Simulation summary

HgZn2S3 (P3m1) | r²SCAN | heat of formation -0.71 eV per atom
Mn₅Ge (#65) | PBEsol (remark: doubtful) | isotropic aggregate VP 6.199 km/s | shear sound speed (polycrystalline) 3.249 km/s | Debye temperature from elastic constants 484.7 K